Task: estimate the r²SCAN+rVV10 result for Br3 O1 Ta1 (P4_2/mnm).
Answer: modulus of elasticity in shear 17 GPa and Young's modulus 42 GPa

Q: What does r²SCAN give for Be1 Ga2 N4 Si1 (Pc)?
A: The modulus of elasticity in shear is 145 GPa and the Young's modulus is 355 GPa.

Q: What does LDA give for Ga7 Ge9 Te8 (R3m)?
A: The modulus of elasticity in shear is 22 GPa and the Young's modulus is 54 GPa.

Task: estimate the r²SCAN+D4 result for Ge1 H2 Si4 (P-3m1).
Answer: modulus of elasticity in shear 29 GPa and Young's modulus 67 GPa

Task: estimate the r²SCAN result for Al3 C8 Nb12 (P6_3/mcm).
Answer: modulus of elasticity in shear 142 GPa and Young's modulus 348 GPa

Task: estimate the r²SCAN result for Hf4 N7 Rb1 Zr2 (R-3m).
Answer: modulus of elasticity in shear 111 GPa and Young's modulus 280 GPa

Q: What does r²SCAN give for Hf3 O8 Sn2 (Pc)?
A: The modulus of elasticity in shear is 42 GPa and the Young's modulus is 100 GPa.

Task: estimate the r²SCAN result for Fe1 N4 V3 (P-6m2).
Answer: modulus of elasticity in shear 219 GPa and Young's modulus 525 GPa

Q: What does r²SCAN+rVV10 give for Zn3WN4 (Pmn21)?
A: The modulus of elasticity in shear is 65 GPa and the Young's modulus is 174 GPa.

Task: estimate the r²SCAN+rVV10 result for C1 Se1 Th2 (R-3m).
Answer: modulus of elasticity in shear 64 GPa and Young's modulus 164 GPa

Q: What does r²SCAN give for Bi3Al5O12 (Ia-3d)?
A: The modulus of elasticity in shear is 88 GPa and the Young's modulus is 225 GPa.

Q: What does r²SCAN give for Y3SiO5N (Cmc21)?
A: The modulus of elasticity in shear is 75 GPa and the Young's modulus is 193 GPa.

Q: What does r²SCAN give for Ni5 Pb2 Ti1 (I4/mmm)?
A: The modulus of elasticity in shear is 15 GPa and the Young's modulus is 41 GPa.

Q: What does r²SCAN+rVV10 give for Ba3Ti2O6Br (P4/nmm)?
A: The modulus of elasticity in shear is 46 GPa and the Young's modulus is 116 GPa.

Q: What does r²SCAN give for Ga3 N7 O19 (R3)?
A: The modulus of elasticity in shear is 4 GPa and the Young's modulus is 12 GPa.

Task: estimate the r²SCAN result for In1 Li3 N2 (Ia-3).
Answer: modulus of elasticity in shear 64 GPa and Young's modulus 156 GPa

Task: estimate the r²SCAN+U result for In2 Ni6 O9 (R-3).
Answer: modulus of elasticity in shear 86 GPa and Young's modulus 222 GPa

Q: What does r²SCAN give for Al3 N12 Th4 Y10 (P-3m1)?
A: The modulus of elasticity in shear is 89 GPa and the Young's modulus is 221 GPa.

Task: estimate the r²SCAN result for Cr1 Tc3 Ti2 (Cmmm).
Answer: modulus of elasticity in shear 103 GPa and Young's modulus 269 GPa

Task: estimate the PBEsol result for Os1 Ru1 (Pmma).
Answer: modulus of elasticity in shear 249 GPa and Young's modulus 616 GPa

Task: estimate the r²SCAN+rVV10 result for B2 Ba1 Na4 O30 Si10 Ti2 (P-1).
Answer: modulus of elasticity in shear 53 GPa and Young's modulus 132 GPa

Task: estimate the r²SCAN result for Ba1 Cu1 Ga1 (C2/m).
Answer: modulus of elasticity in shear 15 GPa and Young's modulus 40 GPa

Task: estimate the r²SCAN result for Ta16CuGe4C8Se8 (R3m).
Answer: modulus of elasticity in shear 38 GPa and Young's modulus 101 GPa

Task: estimate the PBEsol result for B1 Hf5 N3 (P3m1).
Answer: modulus of elasticity in shear 132 GPa and Young's modulus 330 GPa